First-principles data

Calculations on tetragonal Ac2CuO4 (space group I4/mmm) with DFT-r2SCAN yield a mean surface energy of the equilibrium shape of 0.79 J/m², a flatness of the equilibrium shape of 1.26, an elongation of the equilibrium shape of 1, a sphericity of the equilibrium shape of 0.88 and a formation energy of a 5 nm particle of -2.688 eV per atom.
With DFT-r2SCAN, we obtain for CaBi2O6 (space group P-31m) a net magnetic moment of 0.0 μB per atom.
With DFT-r2SCAN, we obtain for trigonal Zr2TaC3 (space group P-3m1) a calculated band gap of 0.0 eV.
Calculations on orthorhombic InAlO3 (space group Pnma) with DFT (LDA) yield a shear modulus of 118 GPa and a Young's modulus of 300 GPa.
With G0W0@r2SCAN, we obtain for monoclinic Lu5Y6AgO18 (space group Cm) (start: r²SCAN) a least direct gap by G0W0 from r2SCAN of 2.74 eV and an excess of the least direct gap over the band gap by G0W0 from r2SCAN of 0.07 eV.
Calculations on a (30-1)-oriented monoclinic Ti4Os5Ge surface (space group P21/m) with DFT-r2SCAN yield a work function of 4.7 eV.
With DFT-HSE06, we obtain for Zr5Sn4O15 (space group P-1) a calculated band gap of 1.4 eV.
In experiments on Fe (Im-3m), the density is 7870 kg/m³, or 7.87 g/cm³ (at STP). In experiments on Fe (bcc, Im-3m), the cohesive energy is 4.28 eV per atom (extrapolated to 0 K). Calculations on cubic Fe (space group Im-3m) (spin-unpolarized) with r2SCAN+rVV10 yield a density of 9.21 g/cm³, a cohesive energy of 3.89 eV/atom and a states at Fermi level of 2.616 per eV per atom.
With DFT-r2SCAN, we obtain for trigonal Ti4Fe7Si (space group P-3m1) a largest atomic moment of 2.59 μB, a magnetisation of 0.82 T and a size of the spin polarisation at Fermi level of 9 %.
Calculations on the (101) surface of Li3NbS4 (space group I-42m) with r2SCAN+rVV10 yield a surface energy of 0.5 J/m².
Calculations on Ag2BeSiSe4 (space group I-4) (carriers: holes) with DFT-HSE06 yield a hole mass in HSE06 without spin-orbit coupling, in the lightest direction of 0.83 mₑ, a hole mass in HSE06 without spin-orbit coupling, in the heaviest direction of 0.94 mₑ, an assured density-of-states mass of the holes in HSE06 without spin-orbit coupling of 0.78 mₑ, a complexity factor of the holes in HSE06 without spin-orbit coupling of 1.8, an assured complexity factor of the holes in HSE06 without spin-orbit coupling of 1.1 and a least vertical distance from the holes' band to the next, near its edge, in HSE06 without spin-orbit coupling of 0.26 eV.
Calculations on tetragonal WO3 (space group P4/nmm) with DFT-r2SCAN yield a shear modulus of 97 GPa and a Young's modulus of 244 GPa.